With strained cells' stresses (r2SCAN+rVV10), we obtain for GeSbS (space group Pnna, no. 52) (temperature: 600, bands: hse06, carriers: electrons, doping: 19) a longitudinal modulus, as AMSET was given it of 40 GPa.

With HSE06, on the structure from r2SCAN, we obtain for TlGdTi2O6 (space group Pmc21) an electronic permittivity in HSE06 of 5.71.

Calculations on Ga2Al3P3Se3 (space group Pmc21, no. 26) with r2SCANh yield an electronic permittivity of 6.74, a lowest optical vibration at Γ of 62 cm⁻¹ and a highest vibration at Γ, with the longitudinal shift of 464 cm⁻¹.

Calculations on the Ba2Sn(211) surface (space group Fm-3m, no. 225) with r2SCAN yield a surface energy of 0.5 J/m².